| compound | symmetry | method | bulk modulus [GPa] |
|---|---|---|---|
| CsRbH4N2 | Pm | r²SCAN | 14 |
| SrMgZn2Ge2 | P-3m1 | PBEsol | 56 |